Computed values

| compound | case | theory | remark | log10 of the net rate per site in s⁻¹, ignoring competing reactions (250 °C) | log10 of the net rate per site in s⁻¹, ignoring competing reactions (400 °C) | log10 of the net rate per site in s⁻¹, ignoring competing reactions (550 °C) |
|---|---|---|---|---|---|---|
| monoclinic ZrO$_2$($\bar{1}$11), hydroxylated (4.5 bridging OH per nm²) | reaction O-[C5H13O2Si]* + MoCl5 → O-MoCl4* + [C5H13O2Si]Cl* at a full inhibitor layer of trimethoxy(propyl)silane (bound by Si(nPr)(OMe)3 + H* → SiC5H13O2* + CH4O; 2.3 per nm²), less one molecule per cell,, lateral cell area 1.33 nm², under 10 Pa of gas | transition-state theory on r²SCAN+rVV10 | not checked against measurements; an unconfirmed saddle; other bonds change too; the product can fall back, so it assumes a further step that takes 1 s; with estimated vibrations | 4.0 | 3.6 | 1.0 |
| OH-terminated amorphous Al$_2$O$_3$ (7.2 OH nm⁻²) | reaction MoCl5 → MoCl5* (between the inhibitors) at a full inhibitor layer of bis(dimethylamino)dimethylsilane (bound by SiMe2(NMe2)2 + H* → SiC4H12N* + C2H7N; 1.8 per nm²), lateral cell area 1.11 nm², under 10 Pa of gas | transition-state theory on optB88-vdW//r²SCAN+rVV10 | not checked against measurements; from a constrained structure, not a true saddle; one patch of a glass that a learned potential made; the product can fall back, so it assumes a further step that takes 1 s; the slab has a lower form; the top may be a constrained point on the way into the layer; with estimated vibrations | 2.5 | -1.2 | -3.6 |